Simulation summary

Formula; Symmetry; Case; Method; Remark; Result
IrMnTi2; #123; -; DFT (PBEsol); doubtful; electronic density of states near the Fermi level (within about 0.2 eV) 0.212 states/eV per atom
ordered Hf0.5Zr0.5Se2; -; 2D sheet, +2.4% biaxial strain in its plane; DFT (PBEsol); -; electron affinity χ 5.1 eV
AlSnCoRu; #99; -2% biaxial strain in the (001) plane; DFT (PBEsol); -; "electronic density of states near the Fermi level (within about 0.2 eV) 0.457 states/eV per atom; spin polarization around the Fermi energy 2.94 %; largest atomic spin magnetic moment 0.308 μB; strain energy Es 12.16 meV/atom; average of the two in-plane principal stresses (tension taken as positive) -6.935 GPa"
InCoEu4; #216; -; PBE+U; -; E_form -0.1 eV/atom
NiPtHf2Ge2; #115; -; DFT (r2SCAN); -; "ρ 11.77 g/cm3; mean nearest-neighbour distance 2.555 Å; cell length a 4.206 Å; unit cell dimension c 6.032 Å; average Hf-site bond length (10 nearest neighbors) 2.828 Å"
ordered Sc0.5Al0.5N; #166; at 12 GPa; DFT (PBEsol); -; "cell length a 2.983 Å; unit cell dimension c 14.45 Å; ρ 4.471 g/cm3; mean nearest-neighbour distance 2.076 Å; average Al-site bond length (6 nearest neighbors) 2.049 Å"
ordered WS1.5Se0.5; -; 2D sheet, on the lattice of Ti2S3Se; DFT (PBE); doubtful; E_vac − E_VBM 5.0 eV
ScLi6Pb; #166; -; DFT (PBE); -; "electronic density of states near the Fermi level (within about 0.2 eV) 0.768 states/eV per atom; second-order elastic constant C11 49.67 GPa; second-order elastic constant C12 9.91 GPa; second-order elastic constant C13 8.03 GPa; second-order elastic constant C33 51.86 GPa; second-order elastic constant C44 3.79 GPa"